Computed values

## Ga vacancy near the interface of SiO₂ on the polar faces of GaN, 3.9 Å deep in GaN from interface 2, the N-polar (0001̄) face of GaN in contact with SiO₂, 4-fold N coordinated
HSE results
remark: one site in one model; a metastable level; the defect moves or rebonds away from this site; not converged with the cell's size; an unsure charge correction; this method missed its lab check; includes rebonding
vertical level above valence band of GaN (charge +3 to +2): 2.30 eV
relaxation energy after the vertical transition (charge +3 to +2): 1.10 eV
vertical level above valence band of GaN (charge +2 to +3): 0.07 eV
relaxation energy after the vertical transition (charge +2 to +3): 1.14 eV
mass-weighted displacement ΔQ between the charge states (+3/+2): 4.6 amu^½ Å

## an N vacancy near the interface of Al2SiO5 on GaN(0001), 6.1 Å into the GaN from interface 2, the N face, (000-1), of GaN against Al2SiO5, at a site bonded to 4 Ga
HSE results
remark: one site in one model; a metastable level; this method missed its lab check
vertical level above valence band of GaN (charge +2 to +1): 1.74 eV
relaxation energy after the vertical transition (charge +2 to +1): 0.98 eV
vertical level above valence band of GaN (charge +1 to +2): -0.07 eV
relaxation energy after the vertical transition (charge +1 to +2): 0.83 eV
mass-weighted displacement ΔQ between the charge states (+2/+1): 3.6 amu^½ Å